Computed values

formula	case	theory	remark	result
reaction Ir(acac)(CO)₂* → Ir(acac)(CO)* + CO* on Ir(211) precovered with 6.6 CH₃ per nm²	1.82 nm² cell, acac: acetylacetonate	r2SCAN+rVV10//rev-vdW-DF2	the same calculation in rev-vdW-DF2 missed its lab check on clean surfaces' barriers	activation barrier from the adsorbed reactant 0.06 eV; energy of the transition state relative to the gas-phase reactant -2.13 eV; energy of the transition state less that on the clean surface, both relative to the gas 2.97 eV
surface reaction O₂* → 2 O* over the Al-terminated (100) plane of NiAl	-	rev-vdW-DF2	this method missed its lab check; the path may rise further; it probably has a faster way to split; only an estimate, as no saddle converged	activation barrier from the adsorbed reactant 0.00 eV; energy of the transition state relative to the gas-phase reactant -3.91 eV
decomposition of surface-bound CH₃CH₂OH to surface-bound CH₃CHOH and H on Mo(110) with 5.3 coadsorbed I atoms per nm²	lateral cell area: 1.12 nm²	RPBE//rev-vdW-DF2	the layer rearranges into a higher form than its reference, and a lower one may exist; the barrier may be too high, as the path starts above the reactants' lowest state; the reactant is unbound in this method, so this means little	activation barrier from the adsorbed reactant 1.45 eV
reaction RuO(chd)* → Ru(chd)* + O* on Ru(10-15) precovered with 11.8 O per nm²	1.35 nm² cell, chd: 1,3-cyclohexadiene	r2SCAN+rVV10//rev-vdW-DF2	the same calculation in rev-vdW-DF2 missed its lab check on clean surfaces' barriers; the layer rearranges into a higher form than its reference, and a lower one may exist; an adsorbed state may be short-lived; the search may have missed a lower arrangement of the layer	activation barrier from the adsorbed reactant 0.08 eV
SiCl₃–Cl bond-breaking step SiCl₄* → SiCl₃* + Cl* on Si-terminated TaSi₂(101̄2) with 6.5 CH₃O nm⁻² preadsorbed	lateral cell area: 1.53 nm²	r2SCAN+rVV10//rev-vdW-DF2	the same calculation in rev-vdW-DF2 missed its lab check on clean surfaces' barriers; the barrier may be too high, as the path starts above the reactants' lowest state; the surface itself rearranges; the layer rearranges into a higher form than its reference, and a lower one may exist; the barrier may be too low, as DFT didn't follow the whole path	activation barrier from the adsorbed reactant 1.51 eV; energy of the transition state relative to the gas-phase reactant 1.18 eV
surface reaction CH₂C_ads → CH₂_ads + C_ads at the Al/Ru-terminated (110) surface of RuAl	-	optB88-vdW//rev-vdW-DF2	the same calculation in rev-vdW-DF2 missed its lab check	activation barrier from the adsorbed reactant 1.65 eV
SiH₃Cl* dissociation to SiH₃* and Cl* on the Ni/Si-terminated NiSi(111) surface at a preadsorbed PF₃ coverage of 2.6 nm⁻²	lateral cell area: 1.16 nm²	optB88-vdW//rev-vdW-DF2	the same calculation in rev-vdW-DF2 missed its lab check on clean surfaces' barriers; an adsorbed state may be short-lived	activation barrier from the adsorbed reactant 0.63 eV
reaction Rh(EtCp)(cod)* → Rh(cod)* + (EtCp)* on Rh(111) precovered with 5.7 NH per nm²	1.57 nm² cell, cod: 1,5-cyclooctadiene	RPBE//rev-vdW-DF2	the saddle is mainly another motion than the bond's breaking; the reactant is unbound in this method, so this means little	activation barrier from the adsorbed reactant 2.10 eV
reaction Ti(CH3)Cl3* → TiCl3* + CH3* on Al-terminated γ-TiAl(110) precovered with 6.6 C2H5 per nm²	lateral cell area: 1.37 nm²	r2SCAN+rVV10//rev-vdW-DF2	the same calculation in rev-vdW-DF2 missed its lab check on clean surfaces' barriers; the surface itself rearranges; an adsorbed state may be short-lived; the barrier may be far too high, as the path may not begin at the reactant's lowest pose; the energy of spin polarization is rev-vdW-DF2's; the layer rearranges into a higher form than its reference, and a lower one may exist; may include a further rebuilding of the surface; the slab's lower magnetic state isn't used	activation barrier from the adsorbed reactant 2.91 eV
CH₃CHCHNCH₃* → CH₃CCHNCH₃* + H* on Al/Cu-terminated θ-CuAl₂(101)	-	rev-vdW-DF2	this method missed its lab check	activation barrier from the adsorbed reactant 0.95 eV
dissociation of adsorbed CH₂CHNH₂ into CHCHNH₂* and H* on Al-terminated Ni₂Al₃(101̄1)	-	RPBE//rev-vdW-DF2	a much lower path may exist	activation barrier from the adsorbed reactant 1.53 eV; energy of the transition state relative to the gas-phase reactant -0.01 eV
the reaction Mo((CH3)3CN)2(N(CH3)2)2* → Mo((CH3)3CN)2(N(CH3)2)* + N(CH3)2* on Si-terminated tetragonal MoSi2(112) precovered with 4.8 H per nm²	1.65 nm² cell	rev-vdW-DF2	this method missed its lab check on clean surfaces' barriers	activation barrier from the adsorbed reactant 0.32 eV; energy of the transition state relative to the gas-phase reactant -2.54 eV; energy of the transition state less that on the clean surface, both relative to the gas 0.24 eV
dissociative loss of F from Al(CH₃CH(CH₂)CH₃)3F* to Al(CH₃CH(CH₂)CH₃)3* + F* on Al-terminated ZrAl₃(110) of D0₂₃ type	-	r2SCAN+rVV10//rev-vdW-DF2	the same calculation in rev-vdW-DF2 missed its lab check; only an estimate, as no saddle converged; a reactant or product has no intact minimum	activation barrier from the adsorbed reactant 0.93 eV
the reaction Co(iPr-amd)2* → Co(iPr-amd)* + iPr-amd* on Si-terminated CoSi2(111) precovered with 5.4 Cl per nm²	1.49 nm² cell, iPr-amd: N,N'-diisopropylacetamidinate	RPBE//rev-vdW-DF2	includes a transfer of charge that depends on the cell, and is probably overstated; a lower path may have been missed; may be bound too weakly, as this method favours another spin	activation barrier from the adsorbed reactant 3.52 eV
SiH₂OC(CH₃)(CHC(CH₃)(O))* → acac* + SiH₂* on Pt(111)	acac: acetylacetonate	RPBE//rev-vdW-DF2	-	activation barrier from the adsorbed reactant 0.44 eV
reaction Ti(N(CH3)2)2Cl2* → Ti(N(CH3)2)Cl2* + N(CH3)2* on Si-terminated C54-TiSi2(111) precovered with 5.1 I per nm²	lateral cell area: 1.36 nm²	rev-vdW-DF2	this method missed its lab check on clean surfaces' barriers; the surface itself rearranges; only an estimate, as no saddle converged	activation barrier from the adsorbed reactant 0.86 eV
the reaction ScCp2Cl* → ScCpCl* + (Cp)* on Al/Sc-terminated Al3Sc(111) precovered with 3.4 CH3CH(CH2)CH3 per nm²	2.03 nm² cell	RPBE//rev-vdW-DF2	DFT didn't follow the whole path; the reactant is unbound in this method, so this means little	activation barrier from the adsorbed reactant 4.44 eV
the reaction SiH3CH3* → SiH2CH3* + H* on Si-terminated tetragonal WSi2(112) precovered with 12.9 O per nm²	1.24 nm² cell	rev-vdW-DF2	this method missed its lab check on clean surfaces' barriers; the surface itself rearranges; may include a further rebuilding of the surface	activation barrier from the adsorbed reactant 1.21 eV; reverse activation barrier from the separately adsorbed products 1.35 eV; energy of the transition state relative to the gas-phase reactant 0.63 eV